Calculations on an O atom (bonded to 1 In, 2 Ga and 1 Zn; 3.69 Å from the defect) at interstitial H (charge -1; as H on metal; nearest metals Ga at 1.6 Å, Ga at 2.0 Å, In at 2.6 Å, Zn at 3.5 Å and Zn at 3.5 Å) in non-crystalline InGaZnO$_4$ formed by cooling at 270 kelvin per picosecond with LAK on r²SCAN geometries (remark: such values missed their lab check; a learned potential made the glass; usually not the lowest form at this charge) yield a ¹⁷O quadrupole coupling C_Q (eQV_zz/h) of -2.84 MHz. Calculations on the reaction O-H* + Ru(acac)3 → O-Ru(acac)2* + Hacac (Ru(acac)3 = tris(acetylacetonato)ruthenium) at a full inhibitor layer of bis(dimethylamino)dimethylsilane (bound by SiMe2(NMe2)2 + H* → SiC4H12N* + C2H7N; 2.1 per nm²) on amorphous SiO$_2$ with 4.1×10¹⁴ OH/cm² (A = 1.45 nm² per cell) with rev-vdW-DF2//r²SCAN+rVV10 (remark: not checked against measurements; one patch of a glass that a learned potential made; the slab has a lower form) yield a transition-state energy relative to the separated reactants of 2.57 eV, an energy of the adsorbed products relative to the separated reactants of 1.94 eV and a reaction energy from the separated reactants to the separated products of 1.65 eV. Calculations on CH$_3$C(O)CHC(CH$_2$)O* + O* -> CH$_2$C(O)CHC(CH$_2$)O* + OH* on Ru (10-15) with rev-vdW-DF2 (remark: not checked against measurements) yield a reaction energy E$_{rxn}$, non-interacting separate adsorbates of -0.30 eV. With r2SCAN meta-GGA, we obtain for hafnia (HfO$_2$) (space group P2$_1$/c, no. 14) (monoclinic baddeleyite, a < b < c, β = 100°, under (001) biaxial tension with equal in-plane strains and zero out-of-plane normal stress) (remark: not checked against measurements) a theoretical strength σ$_{th}$ under biaxial loading (first maximum of true stress vs. strain) of 20.2 GPa, a biaxial engineering strain at peak stress of 5.7 % and a σ$_{ideal}$/M$_{biaxial}$ of 0.045.